Computed values

compound & system & functional & remark & oxygen character of the valence-band-edge states & lead character of the valence-band-edge states & fraction of Ti character at the bottom of the conduction band \\
\hline
Sr4Ti3O10 in the Ruddlesden-Popper structure with 2 substitutional Pb on the Sr sublattice per 2-formula-unit cell & space group P-1, lowest-energy configuration sampled, fully relaxed at zero pressure & r2SCAN+rVV10 & not checked against measurements & 0.68 & 0.28 & 0.95 \\